Computed values

MACE-MPA-0+D3(BJ) (machine-learned potential) run on I2OTh (space group R3m, #160), freestanding sheet, 4-layer finished: cleavage energy = 0.35 J/m2
r²SCAN run on Hg3SSe2 (space group Cm, #8), Zn(Hg) (next to 1 S and 3 Se), site fraction 1/18 finished: substitution energy = -1.15 eV
GGA-PBEsol run on ScCu8Sn3 (space group P3m1), neutral Sn vacancy (next to 12 Cu and 4 Sn), 36-atom cell, from the pure elements finished: formation energy = 0.25 eV
GGA-PBEsol run on KTlSe3 (space group Cmc21), (110) surface, 18.0 Å film finished: electron affinity = 4.18 eV